{"formula": "low-density non-crystalline InGaZnO4 (mass density 5.24 g/cm³)", "case": "O atom (bonded to 1 In, 1 Ga and 2 Zn; 2.66 Å from the defect) at an O vacancy holding one H (charge +1; as H on metal; the missing O was bonded to 2 Ga and 1 Zn; nearest metals Ga at 1.7 Å, Zn at 1.8 Å, Ga at 2.8 Å, Zn at 3.4 Å and Ga at 3.7 Å)", "xc": "HSE06 on r²SCAN geometries", "remark": "such values missed their lab check; a learned potential made the glass; the structure isn't a minimum in HSE06; includes a lasting rearrangement of the glass", "¹⁷O NMR quadrupolar coupling parameter C_Q [MHz]": 2.95}